First-principles data

formula  case  theory  remark  result
2H-AlN  vacancy–gallium defect pair (VN–GaAl), N↑ − N↓ equivalent to 0 μB at q = -1 and 1 μB at q = -2, higher-lying local minimum at q = -1  HISS  a lower electronic state was found; such values missed their lab check  E_opt (vertical), electron photoionization to the conduction band from charge -2 1.76 eV; classical (Franck-Condon) emission energy for radiative hole capture at charge -2 4.85 eV
sinoite (Si2N2O)  phosphorus–aluminum defect pair (PSi–AlSi), charge -1, spin 1/2, about C1 symmetry, nucleus: O with 2 Si at 1.61 to 1.62 Å, 3.88 Å from the atom with the most spin  hybrid DFT (HSE06)  this charge is never the stable one  Fermi contact hyperfine coupling a_iso of ¹⁷O -8.07 MHz; ¹⁷O anisotropic HFCC A_aniso (A∥ = A_iso + 2A_aniso) -0.72 MHz; CQ(¹⁷O) -5.24 MHz; nuclear quadrupole coupling asymmetry η 0.14; net unpaired spin inside the atomic Voronoi polyhedron 0.007 electrons; s contribution to the site's PAW-sphere spin magnetisation 0.001 electrons